Calculated properties

formula	space group	system	method	Allen–Dynes log-average phonon frequency (0.1 holes/atom, r2SCAN) [meV]
CdAs2	Pna2_1	carriers: holes, per-atom: 0.1	r2SCAN	7.6